DFT results

## single Al adatom on 3% biaxially tensile-strained Ru(0001)
r2SCAN+rVV10 results
minimum adatom–Ru distance in the ground-state adsorption geometry: 2.46 Å
perpendicular height over the clean surface's highest atom, in the most favorable site: 1.76 Å
net Bader charge at the lowest-energy adsorption site: 1.16 e
unsigned Hirshfeld spin moment of the adatom in its ground-state adsorption site: 0.00 μ_B
energy in the hcp hollow less that in the fcc hollow: -0.208 eV

## single Mo adatom on one layer of pseudomorphic Ru on Pt(111)
DFT (PBEsol) results
remark: the added element's arrangement is assumed
nearest-neighbour distance to Ru at the saddle point for the most facile hop: 2.23 Å
elevation above the unadsorbed surface's outermost atom at the activated state of the easiest hop: 1.55 Å
net Bader charge at the saddle point of the lowest-energy hopping path: 0.51 e
unsigned Hirshfeld spin moment of the adatom in the transition state for the easiest hop: 0.00 μ_B

## single Cr adatom on clean RuAl(110)
rev-vdW-DF2 results
minimum adatom–Ru distance in the ground-state adsorption geometry: 2.30 Å
perpendicular height over the clean surface's highest atom, in the most favorable site: 1.75 Å
net Bader charge at the lowest-energy adsorption site: 0.35 e
unsigned Hirshfeld spin moment of the adatom in its ground-state adsorption site: 2.91 μ_B

## single W adatom on Mo(110) with Ru in a quarter of its top layer
r2SCAN+rVV10 results
remark: the added element's arrangement is assumed
minimum adatom–Ru distance in the ground-state adsorption geometry: 2.35 Å
perpendicular height over the clean surface's highest atom, in the most favorable site: 1.56 Å
net Bader charge at the lowest-energy adsorption site: -0.02 e
unsigned Hirshfeld spin moment of the adatom in its ground-state adsorption site: 0.00 μ_B